{"compound": "NbV2O6", "space_group": "P1", "method": "G₀W₀@HSE06", "minimum direct quasiparticle gap within a single spin channel (G_0W_0, HSE06 starting point) [eV]": 2.65, "spin splitting of the conduction band edge (HSE06+G0W0) [eV]": 0.00, "bandgap from single-shot GW on top of HSE06 [eV]": 2.61, "VBM spin splitting (G0W0, HSE06 starting point) [eV]": 0.00}
{"compound": "FeV(BO3)2", "space_group": "P2/c", "method": "G₀W₀@HSE06", "minimum direct quasiparticle gap within a single spin channel (G_0W_0, HSE06 starting point) [eV]": 3.48, "spin splitting of the conduction band edge (HSE06+G0W0) [eV]": 0.00, "bandgap from single-shot GW on top of HSE06 [eV]": 3.30, "VBM spin splitting (G0W0, HSE06 starting point) [eV]": 0.00}